Compound, System, Theory, Remark, Result
"Cu (111), bare", "reaction SiH2(NEt2)2 → C8H21N2Si* + H* (by C-H scission; SiH2(NEt2)2 = bis(diethylamino)silane) at a full inhibitor layer of butanethiol (bound by BuSH → C4H9S* + ½ H2; 6.1 per nm²), 1.48 nm² cell", r2SCAN+rVV10, "not checked against measurements; a surface atom is drawn up, over an unknown barrier; from a constrained structure, not a true saddle", "ETS relative to the separated reactants 3.13 eV; barrier height measured from the adsorbed state 3.59 eV; transition-state destabilization by the inhibitor (positive if raised), inhibited minus uninhibited surface at their respective best sites 3.89 eV"
clean (100) surface of TiN, "reaction [C3H4F3S]* + MoCl5 → Cl* + [C3H4F3S]MoCl4 at a full inhibitor layer of CF3C2H4SH (bound by CF3C2H4SH → C3H4SF3* + ½ H2; 5.6 per nm²), less one molecule per cell,, 1.78 nm² cell", r2SCAN+rVV10, "not checked against measurements; from a constrained structure, not a true saddle; the top may be a constrained point on the way into the layer", ETS relative to the separated reactants 0.47 eV
amorphous HfO2 with 6.7 F per nm², "reaction Ru(EtCp)2 → Ru(EtCp)* + EtCp* (Ru(EtCp)2 = bis(ethylcyclopentadienyl)ruthenium) at a full inhibitor layer of aniline (bound by aniline → aniline*; 3.3 per nm²), 1.19 nm² cell", r2SCAN+rVV10, "not checked against measurements; from a constrained structure, not a true saddle; one patch of a glass that a learned potential made; the slab has a lower form", ETS relative to the separated reactants 3.79 eV; barrier height measured from the adsorbed state 4.64 eV
"W (110), bare", "reaction Zr(NMe2)4 → Zr(NMe2)3* + NMe2* (Zr(NMe2)4 = tetrakis(dimethylamido)zirconium) at a full inhibitor layer of butanethiol (bound by BuSH → C4H9S* + ½ H2; 6.1 per nm²), less one molecule per cell,, 1.48 nm² cell", rev-vdW-DF2//r2SCAN+rVV10, "not checked against measurements; a surface atom is drawn up, over an unknown barrier; from a constrained structure, not a true saddle; the reference layer relaxed to a lower form", "ETS relative to the separated reactants 5.14 eV; barrier height measured from the adsorbed state 5.72 eV; transition-state destabilization by the inhibitor (positive if raised), inhibited minus uninhibited surface at their respective best sites 8.30 eV"